Cs3PdS2 (#167)
functional: r2SCAN+rVV10
electron density of states mass: 5.1 m_e
effective density of conduction states at 300 K: 2.9e+20 per cm³
distance to the next conduction band of its spin: 0.00 eV
distance to the conduction bottom of the other spin: 2.18 eV
hole mass: 9.6 m_e
hole density of states mass: 6.1 m_e

CsPb2TiCl8 (#2)
functional: r2SCAN+U+rVV10
electrons per atom (filled shells, Cl 3p): 5.5
band centre from the valence band top (filled shells, Cl 3p): -2.97 eV

KAuCO3 (#73)
functional: r2SCAN meta-GGA
energy above hull: 0.0 meV/atom
cohesive energy: 4.76 eV/atom
density: 5.66 g/cm³
formation energy with spin-orbit coupling: -1.350 eV/atom

CrFeCo2 (P4/mmm)
functional: r2SCAN meta-GGA
magnetisation: 0.47 T
spin polarisation at Fermi level: -91 %